When Au5Ag2 (R-3m) (+0.75% biaxial strain in the (0001) plane) is calculated with DFT (PBEsol), the electronic DOS in a window of about ±0.2 eV centered on the Fermi energy is 0.292 states/eV per atom.

When TaNbRu₆ (#123) (-1.6% (001) biaxial strain) is calculated with LAK, the electronic DOS in a window of about ±0.2 eV centered on the Fermi energy is 1.001 states/eV per atom.

When Nb₆AlSb (#200) is calculated with DFT (LDA), the electronic DOS in a window of about ±0.2 eV centered on the Fermi energy is 1.310 states/eV per atom.

We ran revPBE on TaVSe₅ (#107) (external pressure of 2 GPa) and found that its electronic DOS in a window of about ±0.2 eV centered on the Fermi energy is 0.640 states/eV per atom and its degree of spin polarisation around EF is 6.68 %.

When AlCu (R-3m) is calculated with PW91, the electronic DOS in a window of about ±0.2 eV centered on the Fermi energy is 0.326 states/eV per atom and the mean Fermi velocity ⟨vF⟩ is 9.640 10⁵ m/s.

We ran SCAN on PdIrAl₄ (#123) and found that its electronic DOS in a window of about ±0.2 eV centered on the Fermi energy is 0.415 states/eV per atom.

We ran DFT (PBE) on Mg2ScPO2 (I4/mmm) (at 4 GPa) and found that its electronic DOS in a window of about ±0.2 eV centered on the Fermi energy is 0.018 states/eV per atom.

We ran TPSS on Sr2CdAlBi4 (I-4m2) and found that its electronic DOS in a window of about ±0.2 eV centered on the Fermi energy is 0.241 states/eV per atom.